Computed values

[PBEsol on HSE06 geometries] anatase (titanium(IV) oxide), Co_Ti, charge -1, spin 2, about Cs symmetry, nucleus: Co with 6 O at 1.88 to 2.09 Å, part of the defect and with the most spin (remark: transition-metal guests' couplings missed their lab check; the orbital term is left out, and may be large): isotropic ⁵⁹Co hyperfine coupling a = -123 MHz, axial ⁵⁹Co hyperfine coupling b (A∥ = a + 2b) = 40.6 MHz